Formula & Space group & Case & Functional & Result \\
\hline
MgMo$_{3}$S$_{4}$ & No. 2 & free holes & HSE06 + spin-orbit coupling & 900 K Seebeck coefficient when doped to 1e+18 carriers per cubic centimeter 764 μV K⁻¹; 900 K Seebeck coefficient when doped to 1e+19 carriers per cubic centimeter 566 μV K⁻¹; 900 K Seebeck coefficient when doped to 1e+20 carriers per cubic centimeter 368 μV K⁻¹; 900 K Seebeck coefficient when doped to 1e+21 carriers per cubic centimeter 175 μV K⁻¹ \\
wurtzite-derived MgGeN$_{2}$ & - & electrons in the conduction band & r²SCAN + spin-orbit coupling & 900 K Seebeck coefficient when doped to 1e+18 carriers per cubic centimeter -466 μV K⁻¹; 900 K Seebeck coefficient when doped to 1e+19 carriers per cubic centimeter -272 μV K⁻¹; 900 K Seebeck coefficient when doped to 1e+20 carriers per cubic centimeter -107 μV K⁻¹ \\